Calculated properties

At the PBEsol ΔSCF on r2SCAN+rVV10 geometries level, a surface O atom (bonded to 2 La, and to Ta of the adsorbate; 0.1 Å above the adsorbate-free surface's top heavy atom) beside the adsorbed product of the step O-H* + Ta(NMe2)5 → O-Ta(NMe2)4* + HNMe2 on hydroxylated hexagonal La2O3(0001), with 10.0 OH per nm² (coverage 0.83 per nm²) (remark: its lab check passed, but had no case like this; one of several forms of this termination; the surface is metastable, as it has a lower form; the substrate's O line converged slowly; the product may have lower forms; a little less sure, as it converged slowly) shows an O 1s binding energy shift relative to the substrate peak of 0.65 eV. According to LAK ΔSCF on r2SCAN geometries, the O atom (of those within 4 Å) whose 1s level changes most at an O vacancy holding one H (charge +1) in amorphous indium gallium zinc oxide with an atomic ratio of In:Ga:Zn = 1:3:2 (remark: not checked against measurements; a learned potential made the glass; without the cell's charged background, about 0.2 eV higher per unit of positive charge; some sites include a lasting rearrangement of the glass) has a mean O 1s core-level binding-energy shift over 24 sites (relative to the O mean in the defect-free film) of 0.33 eV, a minimum ΔE_B(O 1s) over 24 sites, referenced to the mean for O in the defect-free film of -0.87 eV, an E_b(O 1s, highest of 24 sites) − E_b(O 1s, defect-free film mean) of 1.15 eV, an O 1s XPS binding energy shift from the oxygen average of the defect-free film, mean of the 6 sites coordinated to 2 Ga and 1 Zn of 0.13 eV and an O 1s XPS binding energy shift from the oxygen average of the defect-free film, mean of the 3 sites coordinated to 1 In and 2 Ga of 0.48 eV. According to r2SCAN ΔSCF, an O atom (neighbours Ga at 1.89 Å (which has 4 O), Ga at 1.91 Å (4 O), Ga at 2.01 Å (5 O); 1.68 Å from the defect) at an O vacancy (charge +2; the missing O was bonded to 3 Ga; nearest metals Ga at 1.6 Å, Ga at 2.0 Å, Ga at 2.1 Å, Ga at 3.6 Å and Ga at 3.6 Å) in amorphous Ga2O3 (remark: not checked against measurements; a learned potential made the glass; includes a lasting rearrangement of the glass; without the cell's charged background, about 0.2 eV higher per unit of positive charge) has an O 1s core-level binding energy shift relative to the O average in the defect-free film of 0.07 eV. According to r2SCAN ΔSCF on HSE06+D3(BJ) geometries, an O atom (bonded to 3 Hf at 2.03 to 2.18 Å; 2.7 Å from the defect's centre; 6.3 Å into the amorphous HfO2 from the other interface) at interstitial H (charge -1; 6.6 Å into the amorphous HfO2 from the interface) in a stack of amorphous HfO2 on monolayer WSe2 (remark: atoms' shifts narrowly missed their lab check; one small model of the interface; includes a wider rearrangement of the stack) has an O 1s chemical shift from the average binding energy in the bulk-like region of the amorphous HfO2 in the absence of the defect of -0.10 eV. According to LAK ΔSCF on r2SCAN geometries, an O atom (neighbours Ga at 1.84 Å (which has 4 O), Ga at 1.85 Å (4 O), Ga at 2.03 Å (5 O); 2.85 Å from the defect) at interstitial H (charge -1; as H on metal; nearest metals Ga at 1.5 Å, Ga at 2.6 Å, Ga at 2.8 Å, Ga at 3.4 Å and Zn at 3.4 Å) in amorphous In-Ga-Zn oxide (In:Ga:Zn = 1:2:1) (remark: not checked against measurements; a learned potential made the glass; usually not the lowest form at this charge; includes a lasting rearrangement of the glass; without the cell's charged background, about 0.2 eV higher per unit of positive charge) has an O 1s core-level binding energy shift relative to the O average in the defect-free film of 0.72 eV. According to PBEsol ΔSCF on r2SCAN+rVV10 geometries, an O atom (bonded to H and C, and to Hf of the surface; donating an H bond to O) of intact adsorbed acetylacetone (enol) on am-HfO2 with a surface F concentration of 6.7 at./nm² (areal coverage of 0.84 per square nanometer) (remark: not checked against measurements; one small patch, and a learned potential made the glass; the surface is metastable, as it has a lower form) has an O 1s binding energy shift referenced to the O bonded to H and C in gas-phase Hacac of 1.10 eV. At the HSE06 ΔSCF on r2SCAN geometries level, an O atom (neighbours In at 2.08 Å (which has 5 O), In at 2.12 Å (6 O), In at 2.15 Å (6 O), In at 2.18 Å (6 O)) in amorphous In-Ga-Zn oxide (In:Ga:Zn = 3:2:1) (defect-free, quenched sample 8) (remark: not checked against measurements; a learned potential made the glass) shows an O 1s core-level binding energy shift relative to the O average in the defect-free film of -0.18 eV. At the HSE06 ΔSCF level, an O atom (bonded to 3 Hf at 2.00 to 2.21 Å; 3.5 Å from the defect's centre; 4.4 Å into the amorphous Hf0.5Zr0.5O2 from the interface) at interstitial H (charge -1; 3.0 Å into the amorphous Hf0.5Zr0.5O2 from the interface) in a stack of all-amorphous Hf0.5Zr0.5O2-on-SiO2 stack (remark: atoms' shifts narrowly missed their lab check; one small model of the interface) shows an O 1s chemical shift from the average binding energy in the bulk-like region of the amorphous Hf0.5Zr0.5O2 in the absence of the defect of -0.53 eV. According to HSE06 ΔSCF, an O atom (bonded to 2 Si at 1.64 to 1.66 Å with an angle of 139°; 2.0 Å from the defect's centre; 0.1 Å into the Si from the Si/SiO2 interface at the channel's lower face) at a Si dangling bond (backed by two Si and one O) with added F (charge 0; 0.2 Å into the amorphous SiO2 from the Si/SiO2 interface at the channel's lower face) in a stack of HfO2/nitrided SiO2 on Si(001) (remark: atoms' shifts narrowly missed their lab check; one small model of the interface; includes this model's interface dipole) has an O 1s core-level shift relative to the mean binding energy inside the defect-free amorphous SiO2 on the channel's upper face of -0.74 eV. According to PBEsol ΔSCF on r2SCAN+rVV10 geometries, an O atom (in C4H10AlO; bonded to C and Al; accepting an H bond from O) of the adsorbed product of the step O-H* + AlMe2(OiPr) → O-AlMe(OiPr)* + CH4 on hydroxylated α-Al2O3(0001), with 15.3 bridging OH per nm² (coverage 0.73 per nm²) (remark: not checked against measurements; the product may have lower forms) has a ΔBE(O 1s) vs. O bonded to C and Al in AlMe2(OiPr)(g) of -2.12 eV. According to r2SCAN ΔSCF, an O atom (neighbours Zn at 1.87 Å (which has 4 O), In at 2.08 Å (5 O), In at 2.12 Å (5 O); 2.62 Å from the defect) at an O vacancy holding one H (charge -1; as H on metal; the missing O was bonded to 3 In and 1 Zn; nearest metals In at 2.0 Å, In at 2.0 Å, Zn at 2.3 Å, In at 2.5 Å and In at 3.7 Å) in amorphous indium gallium zinc oxide with an atomic ratio of In:Ga:Zn = 5:1:3 (remark: not checked against measurements; a learned potential made the glass; it may ionize in a larger cell; metals trap two of the electrons, and in HSE06 such forms are almost never as stable as charge +1; without the cell's charged background, about 0.2 eV higher per unit of positive charge) has an O 1s core-level binding energy shift relative to the O average in the defect-free film of -0.64 eV. At the r2SCAN ΔSCF on r2SCAN+rVV10 geometries level, an O atom (in ClMoO2; bonded to Mo, and to Zn of the surface) of reacted MoO2Cl2 (split into ClMoO2 (on O and Zn) and Cl (on Zn)) on pristine wurtzite ZnO(10-10) (areal coverage of 0.75 per square nanometer) (remark: not checked against measurements; other products may be lower) shows an O 1s core-electron binding energy shift (ΔCEBE) relative to O bound to Mo in an isolated MoO2Cl2 molecule of -2.84 eV, an initial-state component of the O 1s binding energy shift with respect to O bound to Mo in gaseous MoO2Cl2 of -1.35 eV and a final-state term of ΔBE(O 1s) vs. gas-phase MoO2Cl2 (reference O bonded to Mo) of -1.49 eV. According to HSE06 ΔSCF on r2SCAN geometries, the vacancy–Mg complex (V(Cu)–Mg(Cu)) in cuprite Cu2O (charge 0, atom: O with 3 Cu at 1.86 Å and 1 Mg at 2.00 Å, 1.6 Å from the defect) (remark: such values missed their lab check) has an O 1s core-level shift relative to the perfect crystal of -0.39 eV. At the r2SCAN ΔSCF level, an O atom (of a hydroxyl; neighbours In at 2.21 Å (which has 6 O), In at 2.27 Å (5 O), In at 2.33 Å (5 O); H at 0.973 Å; 0.97 Å from the defect) at interstitial H (charge -1; as a hydroxyl; nearest metals In at 2.6 Å, In at 2.6 Å, In at 2.8 Å, In at 2.9 Å and In at 3.3 Å) in amorphous In-Ga mixed oxide with a molar In-to-Ga ratio of 2:1 (remark: a learned potential made the glass; metals trap two of the electrons, and in HSE06 such forms are almost never as stable as charge +1; without the cell's charged background, about 0.2 eV higher per unit of positive charge) shows an O 1s core-level binding energy shift relative to the O average in the defect-free film of 1.48 eV. At the HSE06 ΔSCF on r2SCAN+rVV10 geometries level, an O atom (in Cl2H2O2V; bonded to H and V; accepting an H bond from O; one of 2 alike) of the adsorbed product of the step O-VOCl2* + H2O → O-VCl2(OH)2* (earlier: VOCl3 binds at O-H and loses Cl as HCl) on α-cristobalite SiO2(101) surface with 4.9 single silanol groups per nm² (areal coverage of 0.61 per square nanometer) (remark: not checked against measurements; the product may have lower forms) shows an O 1s core-electron binding energy shift (ΔCEBE) relative to O bound to V in an isolated VOCl3 molecule of -1.08 eV. According to HSE06 ΔSCF on r2SCAN geometries, an O atom (of a hydroxyl; neighbours Ga at 1.91 Å (which has 5 O), Zn at 1.91 Å (4 O); H at 0.977 Å; 0.98 Å from the defect) at interstitial H (charge -1; as a hydroxyl; nearest metals Ga at 2.3 Å, Zn at 2.4 Å, Ga at 2.6 Å, Ga at 3.1 Å and Zn at 3.2 Å) in amorphous Ga-Zn oxide (Ga:Zn = 5:1) (remark: a learned potential made the glass; metals trap two of the electrons; without the cell's charged background, about 0.2 eV higher per unit of positive charge) has an O 1s core-level binding energy shift relative to the O average in the defect-free film of 0.84 eV. According to PBEsol ΔSCF on HSE06 geometries, an O atom (bonded to 2 Ga at 1.89 to 1.99 Å, 1 Al at 1.93 Å and 1 Zn at 2.16 Å; 3.0 Å from the defect's centre; 0.9 Å into the amorphous InGaZn4O7 from the interface) at an O vacancy with added F (charge +1; 0.3 Å into the amorphous Al2O3 from the interface) in a stack of all-amorphous Al2O3-on-InGaZn4O7 stack (remark: atoms' shifts narrowly missed their lab check; one small model of the interface) has an O 1s chemical shift relative to the same atom in the absence of the defect of 0.71 eV, an O 1s chemical shift due to initial-state effects, relative to the same atom in the defect-free system of 0.72 eV and an O 1s ΔBE, final-state part (with defect minus without, same atom) of -0.01 eV. At the LAK ΔSCF on r2SCAN geometries level, an O atom (neighbours Zn at 1.96 Å (which has 4 O), In at 2.18 Å (5 O), In at 2.19 Å (6 O), In at 2.20 Å (5 O); 2.42 Å from the defect) at an O vacancy (charge +2; the missing O was bonded to 2 In and 2 Zn; nearest metals Zn at 2.1 Å, In at 2.4 Å, Zn at 2.5 Å, In at 2.7 Å and In at 3.2 Å) in amorphous In-Zn mixed oxide with a molar In-to-Zn ratio of 2:1 (remark: not checked against measurements; a learned potential made the glass; without the cell's charged background, about 0.2 eV higher per unit of positive charge) shows an O 1s core-level binding energy shift relative to the O average in the defect-free film of 0.17 eV. According to r2SCAN ΔSCF on HSE06 geometries, an O atom (bonded to 2 Si at 1.58 to 1.69 Å with an angle of 145°; 2.3 Å from the defect's centre; 0.9 Å into the amorphous SiO2 from the interface at the C face (000-1) of 4H-SiC) at interstitial H (charge -1; 0.2 Å into the amorphous SiO2 from the interface at the C face (000-1) of 4H-SiC) in a stack of SiO2/4H-SiC structure (polar faces) after nitridation (remark: atoms' shifts narrowly missed their lab check; one small model of the interface; atoms move off their sites) has an O 1s chemical shift from the average binding energy in the bulk-like region of the amorphous SiO2 in the absence of the defect of -1.85 eV. According to HSE06 ΔSCF on r2SCAN geometries, an O atom (neighbours Ga at 1.93 Å (which has 4 O), Zn at 2.00 Å (4 O), Zn at 2.04 Å (4 O), Ga at 2.14 Å (4 O); 2.56 Å from the defect) at an O vacancy holding one H (charge +1; as H on metal; the missing O was bonded to 3 Ga; nearest metals Ga at 1.9 Å, Ga at 2.4 Å, Ga at 2.8 Å, Zn at 2.9 Å and Zn at 3.4 Å) in amorphous Ga-Zn mixed oxide with a molar Ga-to-Zn ratio of 1:1 (remark: not checked against measurements; a learned potential made the glass; without the cell's charged background, about 0.2 eV higher per unit of positive charge) has an O 1s core-level binding energy shift relative to the O average in the defect-free film of 0.38 eV. At the HSE06 ΔSCF on r2SCAN geometries level, an O atom (of a hydroxyl; neighbours Zn at 1.94 Å (which has 4 O), Zn at 2.02 Å (4 O), Zn at 2.12 Å (4 O); H at 0.975 Å; 0.97 Å from the defect) at an O vacancy holding two H (charge +2; as one H on metal and a hydroxyl; the missing O was bonded to 1 Ga and 3 Zn; nearest metals Ga at 1.7 Å, Zn at 2.1 Å, Zn at 2.1 Å, Zn at 2.3 Å and Zn at 3.4 Å) in amorphous Ga-Zn mixed oxide with a molar Ga-to-Zn ratio of 1:5 (remark: a learned potential made the glass; without the cell's charged background, about 0.2 eV higher per unit of positive charge) shows an O 1s core-level binding energy shift relative to the O average in the defect-free film of 1.83 eV. At the HSE06 ΔSCF level, an O atom (bonded to 1 Si at 1.60 Å and 1 Zr at 2.00 Å with an angle of 102°; 2.3 Å from the defect's centre; 1.4 Å into the amorphous SiO2 from the interface) at interstitial H (charge -1; 2.5 Å into the amorphous SiO2 from the interface) in a stack of all-amorphous ZrO2-on-SiO2 stack (remark: atoms' shifts narrowly missed their lab check; one small model of the interface) shows an O 1s chemical shift relative to the same atom in the absence of the defect of -0.29 eV. According to HSE06 ΔSCF on r2SCAN geometries, an O atom (of a hydroxyl; neighbours Ga at 1.96 Å (which has 4 O), Ga at 2.23 Å (5 O), In at 2.38 Å (6 O); H at 0.970 Å; 0.97 Å from the defect) at an O vacancy holding two H (charge +2; as one H on metal and a hydroxyl; the missing O was bonded to 3 Ga; nearest metals Ga at 1.8 Å, Ga at 2.3 Å, Ga at 2.7 Å, Ga at 3.0 Å and Ga at 3.0 Å) in amorphous In-Ga oxide (In:Ga = 1:2) (remark: a learned potential made the glass; without the cell's charged background, about 0.2 eV higher per unit of positive charge) has an O 1s core-level binding energy shift relative to the O average in the defect-free film of 1.41 eV. At the r2SCAN ΔSCF level, the Ga–B complex (Ga(Mg)–B(Mg)) in rock-salt MgO (charge +2, atom: O with 1 B at 1.41 Å and 4 Mg at 2.18 to 2.24 Å, 1.4 Å from the defect) (remark: such values missed their lab check) shows an O 1s core-level shift relative to the perfect crystal of 2.66 eV, an initial-state O 1s binding-energy shift with respect to the pristine crystal of 2.51 eV and a screening contribution to the O 1s binding-energy shift with respect to the pristine crystal of 0.15 eV. According to PBEsol ΔSCF on r2SCAN geometries, an O atom (bonded to 3 Zr at 2.14 to 2.18 Å; 2.4 Å from the defect's centre; 3.9 Å into the amorphous ZrO2 from the electrode's outer plane) at an O vacancy (1.9 Å into the amorphous ZrO2 from the electrode's outer plane) in a stack of TiN(001)/a-ZrO2/TiN(001) stack with 5.2 extra O atoms per nm² (remark: atoms' shifts narrowly missed their lab check; one small model of the interface; a lower structure may be missing) has an O 1s chemical shift relative to the same atom in the absence of the defect of 0.13 eV, an O 1s chemical shift due to initial-state effects, relative to the same atom in the defect-free system of 0.29 eV and an O 1s ΔBE, final-state part (with defect minus without, same atom) of -0.16 eV. According to LAK ΔSCF on r2SCAN geometries, an O atom (neighbours Zn at 1.91 Å (which has 4 O), In at 2.09 Å (5 O), In at 2.11 Å (5 O); 2.46 Å from the defect) at an O vacancy (charge 0; the missing O was bonded to 2 In and 1 Ga; nearest metals Ga at 1.5 Å, In at 1.7 Å, In at 2.5 Å, Ga at 2.8 Å and Zn at 3.1 Å) in amorphous In-Ga-Zn oxide (In:Ga:Zn = 2:3:1) (remark: not checked against measurements; a learned potential made the glass) has an O 1s core-level binding energy shift relative to the O average in the defect-free film of -0.06 eV. At the PBEsol ΔSCF on HSE06 geometries level, an O atom (bonded to 4 Hf at 2.09 to 2.49 Å; 4.8 Å into the amorphous HfO2 from the SiO2/HfO2 interface nearest the channel's lower face) in a stack of HfO2/SiO2 gate stack on Si0.5Ge0.5(001) biaxially strained to Si (remark: atoms' shifts narrowly missed their lab check; one small model of the interface; the alloy is an ordered stand-in; a final state kept from drawing electrons into an empty level; includes this model's interface dipole) shows an O 1s XPS chemical shift referenced to the mean line in the interior of the amorphous SiO2 above the channel of -0.87 eV, an initial-state contribution to the O 1s core-level shift relative to the mean line position inside the amorphous SiO2 on the upper face of the channel of 0.57 eV and an O 1s CLS, final-state part (ref. mean line inside a-SiO2 on top channel face) of -1.44 eV. At the PBEsol ΔSCF on HSE06 geometries level, an added O atom (bonded to 4 Ga at 2.00 to 2.09 Å; 1.3 Å into the GaN from the interface at the Ga face (0001) of GaN) at an N vacancy with added O (charge +1; 1.3 Å into the GaN from the interface at the Ga face (0001) of GaN) in a stack of SiO2 on polar GaN surfaces (remark: atoms' shifts narrowly missed their lab check; one small model of the interface; includes this model's interface dipole) shows an O 1s chemical shift from the average binding energy in the bulk-like region of the amorphous SiO2 in the absence of the defect of 0.54 eV, an initial-state contribution to the O 1s core-level shift relative to the mean line position inside defect-free amorphous SiO2 of 2.61 eV and a final-state shift ΔE_FS(O 1s) vs. the mean line inside a-SiO2 without the defect of -2.07 eV. At the r2SCAN ΔSCF level, an O atom (neighbours Ga at 1.84 Å (which has 4 O), Ga at 1.89 Å (4 O), Zn at 2.01 Å (5 O); 2.53 Å from the defect) at an O vacancy with one H 3.9 Å away (charge -1; as H on metal; the missing O was bonded to 2 In and 1 Ga; the metals nearest to the vacant site are In at 1.6 Å, In at 2.0 Å, In at 2.9 Å, In at 3.5 Å and Ga at 3.5 Å) in low-density non-crystalline InGaZnO4 (mass density 5.24 g/cm³) (remark: not checked against measurements; a learned potential made the glass; metals trap two of the electrons, and in HSE06 such forms are almost never as stable as charge +1; without the cell's charged background, about 0.2 eV higher per unit of positive charge) shows an O 1s core-level binding energy shift relative to the O average in the defect-free film of 0.18 eV. According to HSE06 ΔSCF on r2SCAN geometries, an O atom (neighbours Ga at 1.91 Å (which has 4 O), Zn at 1.94 Å (4 O), Zn at 1.99 Å (3 O), Zn at 2.13 Å (4 O); 2.28 Å from the defect) at an O vacancy (charge +2; the missing O was bonded to 1 Ga and 3 Zn; nearest metals Zn at 2.2 Å, Zn at 2.3 Å, Zn at 2.3 Å, Ga at 2.7 Å and Zn at 3.2 Å) in amorphous indium gallium zinc oxide with an atomic ratio of In:Ga:Zn = 1:1:2 (remark: not checked against measurements; a learned potential made the glass; without the cell's charged background, about 0.2 eV higher per unit of positive charge) has an O 1s core-level binding energy shift relative to the O average in the defect-free film of 0.74 eV. At the HSE06 ΔSCF on r2SCAN geometries level, Al on Zr's site next to Ga on Zr's site in monoclinic ZrO2 (P21/c) (charge 0, atom: O with 1 O at 1.50 Å and 1 Al at 1.86 Å, 1.9 Å from the defect) (remark: such values missed their lab check) shows a ΔE_B(O 1s) relative to the same site in the perfect lattice of 2.22 eV and an O 1s core-level binding energy shift relative to the average over O sites in the perfect crystal of 1.97 eV. According to r2SCAN ΔSCF on HSE06 geometries, an O atom (bonded to 2 Si at 1.60 to 1.72 Å with an angle of 138°; 3.4 Å from the defect's centre; 0.1 Å into the amorphous SiO2 from the interface) at interstitial H (charge -1; 2.6 Å into the Si from the interface) in a stack of Si(110)–SiO2 interface (remark: atoms' shifts narrowly missed their lab check; one small model of the interface) has an O 1s chemical shift relative to the same atom in the absence of the defect of -1.20 eV.